Calculated properties

1. amorphous Ga-Zn mixed oxide with a molar Ga-to-Zn ratio of 5:1, H atom (neighbours Ga at 1.58 Å (which has 3 O), Ga at 2.02 Å (4 O); nearest O at 2.48 and 2.58 Å) at an O vacancy holding two H (charge +2; as one H on metal and a hydroxyl; the missing O was bonded to 3 Ga; nearest metals Ga at 1.8 Å, Ga at 2.0 Å, Ga at 2.2 Å, Ga at 3.1 Å and Zn at 3.6 Å): HSE06 on r2SCAN geometries (remark: such values missed their lab check, which had only other elements; a learned potential made the glass) quadrupole coupling C_Q of ²H 0.085 MHz, field-gradient asymmetry η 0.14
2. substitutional aluminum at the Hf site in the 180° polarization domain wall lying on (010) in Pca2_1 Hf₀.₅Zr₀.₅O₂, with the tetragonal pattern kept and the polar layers in register, cations ordered in planes that alternate along c, at -2% biaxial strain across the polar axis, charge -1, defect at (0, 0, 0) of the non-polar parent's cell, one defect per 53 Å² of wall: HSE06 on r2SCAN+rVV10 geometries (remark: not checked against measurements; uncorrected for its images' field, which can attract the wall) size of its energy difference between the two domains 0.010 eV